gaseous WF3Cl2, name: dichlorotrifluorotungsten by r2SCAN-D4//ωB97X-D3(BJ) (remark: not checked against measurements) → vertical ionization energy 8.84 eV, adiabatic ionization potential 8.45 eV, EA_v 1.95 eV, adiabatic electron affinity Eea 2.65 eV, vertical detachment energy of the anion 3.09 eV